We ran PBEsol on adsorbed atomic C on the (0001) surface of Ru in P63/mmc (unreconstructed, with the A step (close-packed, with a square microfacet), on the vicinal (01-19) surface with terraces 10.5 Å wide on average, between A and B steps in turn, one C per 8.1 Å of step, with C at the step, bonded to 1 Ru of the step's edge) and found that its z − z(unrelaxed step edge) is 1.46 Å, its lateral offset from the unrelaxed step edge toward the lower terrace is 0.81 Å and its minimum C-Ru distance is 1.69 Å. We ran rev-vdW-DF2 on CH₃NH₂ adsorbed on the Mo/N-terminated (001) surface of β-Mo₂N (remark: this method missed its lab check) and found that its binding energy to the surface (negative if bound) is -1.48 eV and its ΔEf (vs. CH₄(g), NH₃(g), H₂(g)) is -0.44 eV.